Within r²SCAN, Gd–Ti co-doped polar o-phase Hf₀.₅Zr₀.₅O₂ (Pca2_1) with Gd on 6.25% and Ti on 3.12% of cation sites, compensated by vacancies on 1.56% of O sites (no applied stress, one SQS realization with cell contents Zr₁₅Hf₁₄Gd₂TiO₆₃) (remark: not checked against measurements) is found to have a tr(ε_∞)/3 of 4.86.
Within PBE0-D3(BJ)//ωB97X-D3(BJ), the gas-phase dissociation Ni(allyl)(hfac) → Ni(hfac) + allyl (hfac: hexafluoroacetylacetonato) (remark: not checked against measurements) is found to have a dissociation energy at 0 K of 2.38 eV.
Within PBEsol, the band of the Ga-O stretch of OH bonded to Ga (the higher in wavenumber of 2 such; one mode per cell) at the reacting site before the step O-H* + WF6 → O-WF5* + HF on amorphous InGaZnO4 with 6.9 OH per nm² (1.2 nm² cell) (remark: one small patch, and a learned potential made the glass) is found to have an average length of the bonds undergoing the stretching vibration of 1.785 Å.
Within HSE06, vanadium (V, which isn't a vacancy) on Si's site next to a vacancy of C in 4H-SiC (P63mc) (4H polytype, charge -2, spin 1/2, on the hexagonal site of C and the quasi-cubic site of Si, about Cs symmetry, nucleus: C with 3 Si at 1.84 to 1.85 Å and 1 V at 2.12 Å, 2.12 Å from the atom with the most spin, mean of 2 alike) is found to have an A(¹³C) principal value (smallest in magnitude) of -9.89 MHz, a ¹³C hyperfine principal value A_2 (intermediate in magnitude) of -12.3 MHz, a principal ¹³C hyperfine coupling constant of largest magnitude of -14.3 MHz and a core spin-polarisation contribution to the ¹³C Fermi contact term of 1.12 MHz.
Within r2SCAN+rVV10, the band of the O-H stretch of weakly hydrogen-bonded OH bonded to Si (the higher in wavenumber of 2 such; 3 modes per cell) at the reacting site before the step Al-O-H* + HfCl4 → Al-O-HfCl3* + HCl (earlier: AlMe3 monomer binds at O-H and loses Me as CH4, then H2O replaces the grafted group's Me with OH, releasing CH4 (twice)) on α-cristobalite SiO₂(101) slab bearing 4.9 single silanols (≡Si-OH) per square nanometer of surface (cell area 1.6 nm²) (remark: such values missed their lab check in r2SCAN+rVV10; rough for a hydrogen-bonded group) is found to have a fundamental frequency in the Morse oscillator model of 3582 1/cm.
An ordered monolayer of the silanetriol C11H27NO3Si (O-H* + R-Si(OH)3 → O-Si(OH)2R* + H2O, R = 11-aminoundecyl) on surface-hydroxylated alpha-Al₂O₃(0001) with bridged OH groups at an areal density of 15.3 nm⁻² was studied in BEEF-vdW on rev-vdW-DF2 geometries (remark: this kind of calculation missed its lab check; the silanes aren't cross-linked), where its grafting density σ with the lower energy per molecule (tested at 3.41 and 5.11) equals 3.41 molecules/nm².
Within DD-PBE0 on HSE06 geometries, an Ir atom occupying a Ga lattice site in wurtzite gallium nitride (charge 0, spin 1, about Cs symmetry, nucleus: Ir with 4 N at 2.02 to 2.13 Å, part of the defect and with the most spin) (remark: transition-metal guests' couplings missed their lab check; much of the isotropic part may be the PAW potential's error; the PAW potential made test molecules' isotropic parts too large; the orbital term is left out, and may be large; the isotropic part lacks core polarization) is found to have an isotropic hyperfine constant a_iso of iridium-193 of -60.3 MHz.
SiH₂I₂* → SiH₂I* + I* over Ni-terminated δ-phase Ni₂Si(100) (setting b < a < c) carrying 22.9 Ni atoms nm⁻² (surface cell area 1.05 nm²) was studied in RPBE//rev-vdW-DF2 (remark: it may split as it lands; the saddle is mainly another motion than the bond's breaking; further bonds break past the saddle), where its activation energy from the adsorbed reactant equals 0.13 eV.
Within LDA on PBEsol geometries, structurally amorphous Ir₃₅Ta₆₅ (melted and then quenched) (remark: not fully relaxed; a learned potential made the glass) is found to have a N(E_F) of 0.77 states/(eV atom).
La on Hf's site in HfO2 (Pca21) (charge +1, spin 1, about C1 symmetry) was studied in HSE06 (remark: a lower, rearranged state exists; the defect's images may have set the spin's place; the electron may be partly the host's own), where its total spin population on the Hf atoms equals -0.06 electrons, its total spin population on the La atoms equals 0.04 electrons and its total spin population on the O atoms equals 2.02 electrons.
Within r2SCAN ΔSCF on HSE06 geometries, a Si atom (bonded to 4 C at 1.86 to 1.89 Å; 2.5 Å from the defect's centre; 1.4 Å into the 4H-SiC from the interface at the C face (000-1) of 4H-SiC) at a C dangling bond (backed by three Si) with added NH2 (charge 0; 0.6 Å into the amorphous SiO2 from the interface at the C face (000-1) of 4H-SiC) in a stack of SiO₂ on polar 4H-SiC surfaces (remark: atoms' shifts narrowly missed their lab check; one small model of the interface; the frozen core made Si's shifts 12% too large in test molecules) is found to have an E_B(Si 2p) − ⟨E_B⟩(Si 2p inside defect-free 4H-SiC) of -0.20 eV.
An In atom (with a share of the trapped electrons; neighbours O at 2.14, 2.31, 2.38, 2.38 and 2.39 Å; nearest metal Ga at 2.66 Å; 1.99 Å from the defect) at an O vacancy (charge 0; the missing O was bonded to 1 In and 2 Ga; nearest metals Ga at 1.4 Å, In at 2.0 Å, Ga at 2.7 Å, Ga at 2.9 Å and Ga at 3.3 Å) in amorphous In-Ga-O with In:Ga = 1:5 was studied in r²SCAN (remark: such values missed their lab check, which had only other elements; a learned potential made the glass), where its ¹¹⁵In quadrupole coupling C_Q (eQV_zz/h) equals -395 MHz and its quadrupolar asymmetry parameter η_Q equals 0.20.
Within r2SCAN+rVV10 on rescaled rev-vdW-DF2 geometries, a layer of atomic N on the (100) facet of Rh (10.4 N atoms per nm²) (remark: the same calculation in rev-vdW-DF2 missed its lab check on pure metals; metastable, as a structure with two adatoms bonded lies lower) is found to have a mean adsorption energy per N atom, N taken from gaseous NH₃ minus 3/2 H₂, negative if exothermic of 0.90 eV.
The reaction C2H5* + H* → C2H6(g) (recombinative desorption) at two bonded surface atoms (Ga-C2H5 and P-H) on (110)-oriented GaP surface, otherwise free of adsorbates (1.25 nm² supercell) was studied in RPBE//r2SCAN+rVV10 (remark: not checked against measurements), where its energy of reaction including desorption of the gaseous product equals -0.46 eV, its reaction energy with the products still adsorbed equals -0.28 eV and its desorption energy of the gaseous byproduct equals -0.18 eV.
Within r²SCAN, a Ga atom (bonded to 4 O; 3.83 Å from the defect) at an O vacancy (charge 0; the missing O was bonded to 1 In and 2 Ga; nearest metals Ga at 1.7 Å, In at 1.8 Å, Ga at 2.4 Å, Ga at 3.4 Å and Ga at 3.4 Å) in amorphous In-Ga-O with In:Ga = 1:2 (remark: such values missed their lab check; a learned potential made the glass; it may ionize in a larger cell) is found to have a ⁷¹Ga C_Q of 15.8 MHz and a quadrupolar asymmetry parameter η_Q of 0.81.
Within r2SCAN + transition-state theory, an O vacancy occupied by a single H atom in amorphous In-Ga-Zn-O (In:Ga:Zn = 10:1:1) (mean value over the sites) (remark: a learned potential made the glass; not checked against measurements; in r2SCAN it would probably ionise first at some sites) is found to have a log10 k_hop(400 °C) in s⁻¹, minimum-E_a H migration between metal cations, defect charge +1 of 1.4.
Within HSE06, an Al atom occupying a Zr lattice site paired with an Y atom occupying a Zr lattice site in ordered Hf₀.₅Zr₀.₅O₂ (Pc) (polar orthorhombic phase, Hf and Zr in alternate (001) planes, charge -1, spin 1/2, about C1 symmetry, nucleus: Hf with 7 O at 2.03 to 2.30 Å, 2.3 Å from the atom with the most spin) (remark: this charge is never the stable one; the isotropic part lacks core polarization) is found to have a ¹⁷⁷Hf Fermi contact hyperfine interaction of -9.82 MHz and a dipolar ¹⁷⁷Hf hyperfine coupling constant T (A∥ = a_iso + 2T) of -0.26 MHz.
Within a mean-field microkinetic model on optB88-vdW//rev-vdW-DF2 (worse than guessing on published processes), thermal ALD, NiCp2/NH₃, Ni on Ni(111) (doses: 10 Pa for 2 s then 100 Pa for 10 s, with 5 s purges) (remark: this model missed its lab check; the model has no sink for the precursor's carbon, so any that stays limits growth; saturation is unsure, as dense layers rebuild the surface; self-limited growth) is found to have a net Ni gain per ALD cycle at a substrate temperature of 400 °C of 1.7 atoms/nm².
Within HSE06 on r2SCAN geometries, Sn at an Si lattice site, negative Frank partial (vacancy type), in silicon (Si) (Fd3̄m) (Burgers vector 1/3⟨111⟩, line along ⟨110⟩, fault plane (111), core structure: 5/7 ring, with every atom fourfold, one defect per 15.4 Å of line) (remark: not checked against measurements) is found to have a thermodynamically stable defect charge state at the core, midgap Fermi level of 0.00 e and an equilibrium charge state q in the bulk for E_F = E_VBM + E_g/2 of 0.00 e.
Within PBEsol ΔSCF on r2SCAN+rVV10 geometries, an O atom (in OH; bonded to H, and to Si of the surface; donating an H bond to N; one of 2 alike) of reacted H2O2 (split into 2 × OH (on Si)) on bare (0001)-oriented β-Si₃N₄ surface (coverage 0.67 × 10¹⁴ cm⁻²) (remark: its lab check passed, but had no case like this; the surface is metastable, as it has a lower form; other products may be lower) is found to have an O 1s core ionization energy (relative to the vacuum level of the surface with no adsorbate, calibrated using one experimental peak) of 536.25 eV.
the reaction CH3OH* → CH3* + OH* on Ru(0001) precovered with 1.3 cod per nm² (1.59 nm² cell, cod: 1,5-cyclooctadiene) was studied in rev-vdW-DF2 (remark: not checked against measurements), where its energy change of the surface reaction, each species adsorbed on its own equals -0.72 eV.
Sn on Ga's site next to a vacancy of O in beta-Ga2O3 (C2/m) (on the Ga site with 6 O neighbours at a mean 2.00 Å and the O site with 4 Ga neighbours at a mean 2.01 Å, net spin 1 μB at charge +2 and 0 μB at charge +1, in a metastable form at charge +2 and +1) was studied in HISS (remark: one charge is never the lowest (negative U); the pair isn't bound at some charges), where its mass-weighted displacement ΔQ between charge states +2 and +1 equals 4.22 amu^½ Å and its maximum ionic displacement between the +2 and +1 charge states equals 0.33 Å.
Within optB88-vdW//rev-vdW-DF2, MoO₂F₂* → MoO₂F* + F* on Mo(110) precovered with 23.2 B/nm² (surface cell area 1.12 nm²) (remark: the same calculation in rev-vdW-DF2 missed its lab check on clean surfaces' barriers; the barrier may be far too high, as the path may not begin at the reactant's lowest pose; the barrier may be far too high, as the top wasn't joined to the reactant; no saddle, as the path falls straight to the products) is found to have a peak energy of the proposed reaction pathway with respect to the adsorbed reactant of 0.35 eV and an E_max of the proposed path vs. gas-phase reactant of -1.55 eV.
The reaction MoF6 → MoF5* + F* (dissociative adsorption) on Cu(111) surface, no adsorbates or surface termination groups (0.88 nm² surface cell) was studied in transition-state theory on RPBE//r2SCAN+rVV10 (remark: r2SCAN+rVV10 missed its lab check on barriers; a higher saddle may lie on the way; its electronic state is in doubt; the path was followed in a higher electronic state), where its log10 of the rate in s⁻¹ per unoccupied site for gas-phase reactant at 1 Torr crossing the barrier at 100 °C equals -22.5, its log10 of the rate in s⁻¹ per unoccupied site for gas-phase reactant at 1 Torr crossing the barrier at 200 °C equals -17.4, its log10 of the rate in s⁻¹ per unoccupied site for gas-phase reactant at 1 Torr crossing the barrier at 300 °C equals -14.1 and its log10 of the rate in s⁻¹ per unoccupied site for gas-phase reactant at 1 Torr crossing the barrier at 400 °C equals -11.7.